Computed values

formula, space group, method, result
monoclinic Fe4OF7, "Cm, no. 8", r²SCAN+U shifted to the HSE06 gap, refractive index at 589 nm (along b) 1.63; refractive index at 589 nm (at 5° from a) 1.68; refractive index at 589 nm (nearly perpendicular to the ab plane) 1.89
monoclinic PbPu(AsO4)2, "C2/m, no. 12", r²SCAN shifted to the HSE06 gap, refractive index at 589 nm (along b) 1.86; refractive index at 589 nm (along a) 1.91; refractive index at 589 nm (perpendicular to the ab plane) 1.92